First-principles data

Q: What does r2SCAN+rVV10 give for Cs$_2$SrCdSb$_2$ (Pmc2$_1$)?
A: The hole effective mass along c is 0.24 m_0, the a-axis hole effective mass is 0.99 m_0 and the hole effective mass along b is 1.5 m_0.

Q: What does DFT-r2SCAN give for Li3Ca2USe6 (C2/m)?
A: The average atomic basin volume of lithium from Bader analysis is 4.2 Å^3, the average atomic basin volume of calcium from Bader analysis is 13.6 Å^3, the average atomic basin volume of uranium from Bader analysis is 19.4 Å^3 and the average atomic basin volume of selenium from Bader analysis is 37.4 Å^3.

Task: estimate the DFT-r2SCAN result for NbCoSi (Pnma).
Answer: (ρλ)_max (worst transport axis) 66.1 ×10⁻¹⁶ Ω m²

Q: What does DFT-r2SCAN give for Sc$_5$Mn$_2$C$_7$ (Cmmm)?
A: The ħω_p is 1.82 eV, the Fermi velocity v$_F$ (rms) is 2.70 ×10⁵ m/s, the product of electrical resistivity ρ and carrier mean free path λ is 42.7 ×10⁻¹⁶ Ω m², the minimum plasma energy ħω_p is 0.66 eV, the maximum plasma frequency is 2.33 eV and the best-axis ρλ is 25.4 ×10⁻¹⁶ Ω m².

Task: estimate the DFT-r2SCAN result for Hf3Ni2Pd2P4 (Pm).
Answer: D(E$_F$) with spin-orbit interaction 0.14 per eV per atom

Task: estimate the DFT-r2SCAN result for Rb$_2$BaAcF$_8$ (I-4m2).
Answer: V$_{zz}$(F) 4.85 ×10²¹ V/m² and electric field gradient asymmetry η at the fluorine nucleus 0.42

Q: What does DFT-r2SCAN give for Na$_5$TaO$_5$ (C2/c)?
A: The formation energy per atom is -2.20 eV atom⁻¹.

Task: estimate the r2SCAN shifted to the HSE06 gap + spin-orbit coupling result for TlHIF$_7$ (P-1).
Answer: n at 589 nm along the indicatrix axis 52° from the crystallographic c axis 1.65, refractive index at 589 nm in a direction 31° from the a axis 1.71 and refractive index n at 18° from [010] (λ = 589 nm) 1.74

Task: estimate the DFT-r2SCAN result for LaAg$_5$S$_4$ (C2/m).
Answer: G-modulus 13.0 GPa, tensile modulus 36.3 GPa, Poisson's ratio (μ) 0.40, calculated density 6.03 g/cm^3, K 53.6 GPa and elastic anisotropy index Aᵁ 3.8

Task: estimate the DFT-r2SCAN result for Y$_3$Zn$_2$Si$_3$ (Cmcm).
Answer: mean net atomic charge of Y from Bader analysis 1.61 e, mean net atomic charge of Zn from Bader analysis -0.67 e and mean net atomic charge of Si from Bader analysis -1.16 e

Task: estimate the DFT-r2SCAN result for La$_2$Cu$_2$AsO$_2$Se (P4mm).
Answer: density of states at the Fermi level 0.21 per eV per atom

Q: What does DFT-r2SCAN give for La2MnN4 (Pnma)?
A: The ħω_p is 1.12 eV, the Fermi velocity v$_F$ (rms) is 1.62 ×10⁵ m/s, the product of electrical resistivity ρ and carrier mean free path λ is 67.0 ×10⁻¹⁶ Ω m², the minimum plasma energy ħω_p is 1.01 eV, the maximum plasma frequency is 1.24 eV and the best-axis ρλ is 56.4 ×10⁻¹⁶ Ω m².